Simulation summary

Task: estimate the DFT-HSE06 result for rhombohedral Mg₃Pt₂In₂ (R3̄m).
Answer: elastic stiffness c33 148.3 GPa, elastic stiffness c44 24.26 GPa, Poisson's ratio (Voigt–Reuss–Hill average) 0.365, longitudinal wave velocity of the polycrystalline aggregate 3.908 km s⁻¹, vt (polycrystal) 1.802 km s⁻¹ and θD from elastic constants 225.9 K

Task: estimate the DFT-r2SCAN result for hexagonal Mg₂Y₂O₅ (P6₃/mmc).
Answer: elastic stiffness c33 204.4 GPa, elastic stiffness c44 52.67 GPa, Poisson's ratio (Voigt–Reuss–Hill average) 0.320, longitudinal wave velocity of the polycrystalline aggregate 7.039 km s⁻¹, vt (polycrystal) 3.621 km s⁻¹ and θD from elastic constants 499.0 K

Q: What does DFT (LDA) give for tetragonal Sc₃CuO (P4/mbm)?
A: The elastic stiffness c33 is 224.1 GPa, the elastic stiffness c44 is 65.92 GPa, the Poisson's ratio (Voigt–Reuss–Hill average) is 0.262, the longitudinal wave velocity of the polycrystalline aggregate is 6.771 km s⁻¹, the vt (polycrystal) is 3.843 km s⁻¹ and the θD from elastic constants is 515.1 K.

Q: What does DFT-PBEsol give for trigonal GaAl₄BAs₆ (P3m1)?
A: The elastic stiffness c33 is 162.2 GPa, the elastic stiffness c44 is 37.68 GPa, the Poisson's ratio (Voigt–Reuss–Hill average) is 0.267, the empirical Vickers hardness estimate is 6.347 GPa, the longitudinal wave velocity of the polycrystalline aggregate is 5.658 km s⁻¹ and the vt (polycrystal) is 3.189 km s⁻¹.

Q: What does DFT-HSE06 give for hexagonal Y₃NiIn₅ (P6̄2m)?
A: The elastic stiffness c33 is 120.6 GPa, the elastic stiffness c44 is 67.94 GPa, the Poisson's ratio (Voigt–Reuss–Hill average) is 0.220, the longitudinal wave velocity of the polycrystalline aggregate is 4.476 km s⁻¹, the vt (polycrystal) is 2.683 km s⁻¹ and the θD from elastic constants is 308.8 K.

Task: estimate the r2SCAN+D3(BJ) result for hexagonal InSe (P6₃mc).
Answer: elastic stiffness c33 32.06 GPa, elastic stiffness c44 8.90 GPa and Poisson's ratio (Voigt–Reuss–Hill average) 0.265

Task: estimate the DFT-PBEsol result for tetragonal SrCu₂GeS₄ (I4̄2m).
Answer: elastic stiffness c33 49.73 GPa, elastic stiffness c44 22.25 GPa, Poisson's ratio (Voigt–Reuss–Hill average) 0.362, longitudinal wave velocity of the polycrystalline aggregate 4.464 km s⁻¹, vt (polycrystal) 2.078 km s⁻¹ and θD from elastic constants 257.3 K

Q: What does DFT-PBEsol give for tetragonal GdAgOSe (P4/nmm)?
A: The elastic stiffness c33 is 100.9 GPa, the elastic stiffness c44 is 32.52 GPa, the largest atomic spin magnetic moment is 6.844 Bohr magnetons, the Poisson's ratio (Voigt–Reuss–Hill average) is 0.296, the longitudinal wave velocity of the polycrystalline aggregate is 4.034 km s⁻¹ and the vt (polycrystal) is 2.172 km s⁻¹.

Task: estimate the DFT-HSE06 result for tetragonal Ti₅W₄Ir (P4/mmm).
Answer: elastic stiffness c33 277.9 GPa, elastic stiffness c44 57.55 GPa, Poisson's ratio (Voigt–Reuss–Hill average) 0.385, longitudinal wave velocity of the polycrystalline aggregate 4.816 km s⁻¹, vt (polycrystal) 2.082 km s⁻¹ and θD from elastic constants 280.6 K

Q: What does DFT-HSE06 give for trigonal RbCdBiBr₆ (P312)?
A: The elastic stiffness c33 is 10.63 GPa, the elastic stiffness c44 is 4.46 GPa, the Poisson's ratio (Voigt–Reuss–Hill average) is 0.327, the longitudinal wave velocity of the polycrystalline aggregate is 2.077 km s⁻¹, the vt (polycrystal) is 1.054 km s⁻¹ and the θD from elastic constants is 103.1 K.

Q: What does DFT-HSE06 give for tetragonal Rb₂GeH₅F (I4mm)?
A: The elastic stiffness c33 is 23.34 GPa, the elastic stiffness c44 is 7.79 GPa, the Poisson's ratio (Voigt–Reuss–Hill average) is 0.287, the longitudinal wave velocity of the polycrystalline aggregate is 2.979 km s⁻¹, the vt (polycrystal) is 1.628 km s⁻¹ and the θD from elastic constants is 213.8 K.

Task: estimate the DFT-PBEsol result for trigonal Al₃PAs₂ (P3̄m1).
Answer: elastic stiffness c33 131.0 GPa, elastic stiffness c44 50.03 GPa, Poisson's ratio (Voigt–Reuss–Hill average) 0.320, longitudinal wave velocity of the polycrystalline aggregate 5.948 km s⁻¹, vt (polycrystal) 3.063 km s⁻¹ and θD from elastic constants 394.3 K